{"compound": "CaZnCu4O6", "space_group": "Pmm2", "method": "r2SCAN", "remark": "doubtful: it includes the strain energy of another functional's geometry", "CaCu2O3–ZnCu2O3 mixing energy (Pmmn endmembers as reference) [meV/atom]": 3.337}